First-principles data

Rb6GeBr8 in R-3, no. 148; r²SCAN+rVV10; electron mass (in the ab plane): 3.2 m_e; electron mass (along c): 2.7 m_e
RbK4I4Br in I4/m; HSE06; theoretical least direct gap: 5.01 eV; theoretical band gap with spin-orbit coupling: 4.69 eV; theoretical least direct gap with spin-orbit coupling: 4.69 eV